Calculated properties

layered hexagonal (held flat) Zn0.67Mg0.33O with S on 8.33% of the anion sites (stress-free, one quasi-random Zn32Mg16O44S4 cell) was studied in DFT (LDA) (remark: the same calculation in HSE06 missed its lab check), where its calculated bandgap energy (counting any defect levels) equals 1.50 eV.
Within HSE06 on r²SCAN+rVV10 geometries, monoclinic (P21/c) HfO2 where Gd occupies 6.25% of the cation sites and F occupies 3.12% of the anion sites (σ = 0, single SQS configuration, Hf30Gd2O62F2) (remark: not checked against measurements; 4f levels left out) is found to have a calculated bandgap energy (counting any defect levels) of 5.78 eV.
Within HSE06 on r²SCAN+rVV10 geometries, a (001) superlattice of rock-salt MgO and ZnO (1 and 1 cation planes in turn, stress-free, space group P4/mmm) (remark: not checked against measurements) is found to have a calculated bandgap energy of 3.55 eV.
polar Pca2₁ HfO2 containing Sr on 6.25% of cation sites together with compensating O-site vacancies on 3.12% of O sites ((001) film, 0% biaxial strain, one Hf30Sr2O62 SQS, lowest-barrier unconstrained switching path found, 32 f.u.) was studied in HSE06 on r²SCAN+rVV10 geometries, where its calculated bandgap energy (at the transition state) equals 5.27 eV.
Within hybrid DFT (HSE06), polar Pca2₁ Hf0.75Zr0.25O2 containing Mg on 6.25% of cation sites together with compensating O-site vacancies on 3.12% of O sites (σ = 0, single SQS configuration, Hf23Zr7Mg2O62) (remark: not checked against measurements) is found to have a calculated bandgap energy (counting any defect levels) of 5.38 eV.
antipolar orthorhombic Pbca ZrO2 with a gadolinium cation fraction of 12.5% and a compensating oxygen-vacancy concentration of 3.12% of O sites (Zr28Gd4O62 SQS supercell, one configuration, matched to the polar phase's (111) plane at +2% biaxial strain, own lowest-energy orientation) was studied in HSE06 on r²SCAN+rVV10 geometries (remark: not checked against measurements; 4f levels left out), where its calculated bandgap energy (counting any defect levels) equals 5.24 eV.
Within HSE06 on r²SCAN+rVV10 geometries, wurtzite GaN co-doped with Mg (4.17% of cation sites) and Ta (2.08% of cation sites) (zero external stress, single Ga45Mg2TaN48 SQS cell, concerted ferroelectric switching via layered hexagonal geometry) is found to have a calculated bandgap energy (at the transition state) of 2.68 eV.
a bilayer of GaSe-type GaInS2 (S-Ga-In-S from the bottom) on GaSe-type GaInS2 (S-In-Ga-S from the bottom) in AbbA BccB stacking (bottom-up stacking notation, uppercase anions) was studied in rev-vdW-DF2 (remark: not checked against measurements), where its calculated bandgap energy equals 1.43 eV.
Within HSE06 on r²SCAN+rVV10 geometries, monoclinic (P21/c) Hf0.5Zr0.5O2 with Ho on 12.5% of the cation sites and compensating vacancies on 3.12% of the O sites (stress-free, one quasi-random Hf14Zr14Ho4O62 cell) (remark: not checked against measurements; 4f levels left out) is found to have a calculated bandgap energy (counting any defect levels) of 5.16 eV.
wurtzite GaN co-doped with Zn (8.33% of cation sites) and Sn (8.33% of cation sites) (zero external stress, single Ga40Zn4Sn4N48 SQS cell, concerted ferroelectric switching via layered hexagonal geometry) was studied in HSE06 on r²SCAN+rVV10 geometries, where its calculated bandgap energy (at the transition state) equals 2.14 eV.
centrosymmetric orthorhombic (Pbcn) HfO2 with Al dopants on 6.25% and Ta dopants on 6.25% of the metal sites (Hf28Al2Ta2O64 SQS supercell, one configuration, matched to the polar phase's (001) plane at 0% biaxial strain, own lowest-energy orientation) was studied in r²SCAN+rVV10 (remark: not checked against measurements), where its calculated bandgap energy (counting any defect levels) equals 4.48 eV.
Within HSE06 on r²SCAN+rVV10 geometries, wurtzite AlN co-doped with Ca (16.7% of cation sites) and Si (16.7% of cation sites) ((0001) film, -3% biaxial strain, one Al32Ca8Si8N48 SQS, lowest-barrier unconstrained switching path found, 48 f.u.) is found to have a calculated bandgap energy (at the transition state) of 3.80 eV.
P42/nmc tetragonal Hf0.5Zr0.5O2 containing 6.25% aluminum and 3.12% tungsten on the metal sites (σ = 0, single SQS configuration, Zr15Hf14Al2WO64) was studied in HSE06 on r²SCAN+rVV10 geometries (remark: not checked against measurements; the tetragonal cell is distorted, and is tetragonal only on average), where its calculated bandgap energy (counting any defect levels) equals 4.45 eV.
Within HSE06 on r²SCAN+rVV10 geometries, a bilayer of ZrSSe (Se-Zr-S from the bottom) on HfSe2 in AbC AcB stacking (sites lettered from the bottom, anions in capitals, strained to a common lattice) (remark: not checked against measurements) is found to have a calculated bandgap energy of 1.03 eV.
Within hybrid DFT (HSE06), monoclinic (P21/c) Hf0.5Zr0.5O2 with Ga on 6.25% of the cation sites and P on 6.25% of the cation sites (stress-free, one quasi-random Hf14Zr14Ga2P2O64 cell) (remark: not checked against measurements) is found to have a calculated bandgap energy (counting any defect levels) of 5.36 eV.
wurtzite ZnO:Ce with 4.17% cation-site substitution and 4.17% of cation sites vacant for charge compensation (zero external stress, single Zn44Ce2O48 SQS cell, concerted ferroelectric switching via layered hexagonal geometry) was studied in HSE06 on r²SCAN+rVV10 geometries (remark: includes an atom's hop to another site), where its calculated bandgap energy (at the transition state) equals 2.79 eV.
Within DFT (LDA), antipolar Pbca-Hf0.5Zr0.5O2 with 3.12% of the host cations replaced by magnesium and 3.12% by tungsten (σ = 0, single SQS configuration, Hf15Zr15MgWO64) (remark: not checked against measurements) is found to have a calculated bandgap energy (counting any defect levels) of 2.53 eV.
GdScO3 (perovskite) (coherently strained (111) film, biaxial ε_∥ = 0%, P21/c symmetry) was studied in DD-PBE0 on r²SCAN+rVV10 geometries (remark: not checked against measurements; functionals give different space groups; 4f levels left out), where its calculated bandgap energy equals 6.43 eV.
Within r²SCAN+rVV10, Be/Ti co-doped rocksalt AlN with 25% Be and 25% Ti on the cation sites (σ = 0, single SQS configuration, Al24Be12Ti12N48) (remark: the same calculation in HSE06 missed its lab check) is found to have a calculated bandgap energy (counting any defect levels) of 1.24 eV.
Within HSE06 on r²SCAN+rVV10 geometries, polar Pca2₁ Hf0.5Zr0.5O2 containing Er on 6.25% of cation sites together with compensating O-site vacancies on 1.56% of O sites ((111) film, 0% biaxial strain, Hf15Zr15Er2O63 SQS cell, homogeneous polarization switching with polar and spacer layers interchanged) (remark: 4f levels left out) is found to have a calculated bandgap energy (at the transition state) of 5.23 eV.
Within HSE06 on r²SCAN+rVV10 geometries, polar orthorhombic (Pca21) Hf0.75Zr0.25O2 with Ba on 3.12% of the cation sites and compensating vacancies on 1.56% of the O sites (stress-free, one quasi-random Hf23Zr8BaO63 cell, uniform polarization reversal through the tetragonal structure) is found to have a calculated bandgap energy (at the transition state) of 5.38 eV.
antipolar orthorhombic (Pbca) HfO2 with Nd on 6.25% of the cation sites and compensating vacancies on 1.56% of the O sites (clamped to the polar phase's (001) plane at -2% biaxial strain, in its own lowest orientation, one quasi-random Hf30Nd2O63 cell) was studied in HSE06 on r²SCAN+rVV10 geometries (remark: not checked against measurements; 4f levels left out), where its calculated bandgap energy (counting any defect levels) equals 5.11 eV.
Sr,W-codoped polar orthorhombic HfO2 (Pca2₁) with 3.12% Sr and 3.12% W on the cation sites (cell relaxed to zero stress, single Hf30SrWO64 SQS, lowest-energy polarization inversion path found with no imposed uniformity, 32 f.u.) was studied in HSE06 on r²SCAN+rVV10 geometries, where its calculated bandgap energy (at the transition state) equals 4.34 eV.
Within HSE06 on r²SCAN+rVV10 geometries, Al,V-codoped polar orthorhombic HfO2 (Pca2₁) with 6.25% Al and 6.25% V on the cation sites (0 GPa, one Hf28Al2V2O64 quasirandom supercell, spatially uniform +P to −P switching, tetragonal pathway) (remark: the tetragonal structure is distorted) is found to have a calculated bandgap energy (at the transition state) of 3.49 eV.
Within HSE06 on r²SCAN+rVV10 geometries, polar Pca2₁ HfO2 containing Y on 6.25% of cation sites together with compensating O-site vacancies on 1.56% of O sites ((111) film, -2% biaxial strain, Hf30Y2O63 SQS cell, homogeneous polarization switching with polar and spacer layers interchanged) is found to have a calculated bandgap energy (at the transition state) of 5.30 eV.
wurtzite Al0.67Sc0.33N with Zn on 4.17% of the cation sites and O on 4.17% of the anion sites (stress-free, one quasi-random Al30Sc16Zn2N46O2 cell, uniform polarization reversal through the layered hexagonal structure) was studied in HSE06 on r²SCAN+rVV10 geometries, where its calculated bandgap energy (at the transition state) equals 2.84 eV.
P42/nmc tetragonal ZrO2 containing 6.25% magnesium and 12.5% tantalum on the metal sites (σ = 0, single SQS configuration, Zr26Ta4Mg2O64) was studied in DFT (r2SCAN) (remark: not checked against measurements; the tetragonal cell is distorted, and is tetragonal only on average), where its calculated bandgap energy (counting any defect levels) equals 4.09 eV.
the 8-formula-unit SrTiO3 perovskite supercell with 4 Ca substituted for Sr ((111) thin film clamped to the SrRuO3 substrate lattice, modeled by one SQS in space group P1) was studied in DD-PBE0 on r²SCAN+rVV10 geometries (remark: not checked against measurements), where its calculated bandgap energy equals 3.60 eV.
wurtzite AlN with Zn on 25% of the cation sites and Mo on 8.33% of the cation sites (stress-free, one quasi-random Al32Zn12Mo4N48 cell, uniform polarization reversal through the layered hexagonal structure) was studied in HSE06 on r²SCAN+rVV10 geometries (remark: an electronic state is unsure; a structure has almost no gap, so the k-mesh may be too coarse; a structure wasn't relaxed in its final electronic state), where its calculated bandgap energy (at the transition state) equals 0.38 eV.
polar Pca2₁ Hf0.25Zr0.75O2 containing La on 12.5% of cation sites together with compensating O-site vacancies on 3.12% of O sites (σ = 0, single SQS configuration, Zr21Hf7La4O62) was studied in hybrid DFT (HSE06) (remark: not checked against measurements; the polar phase is strongly distorted), where its calculated bandgap energy (counting any defect levels) equals 5.26 eV.
a periodic (101) heterostructure of rutile-structured TiO2 and ZrO2 (alternating 3 and 1 cation layers, stress-free, space group P21/c) was studied in DFT (LDA) (remark: not checked against measurements; the rutile cell can't hold a distortion that may lower it), where its calculated bandgap energy equals 2.02 eV.
Within DFT (r2SCAN), zb-Al0.67Sc0.33N:Ca,Si with Ca on 2.08% and Si on 2.08% of cation sites (σ = 0, single SQS configuration, Al30Sc16SiCaN48) (remark: the same calculation in HSE06 missed its lab check) is found to have a calculated bandgap energy (counting any defect levels) of 2.73 eV.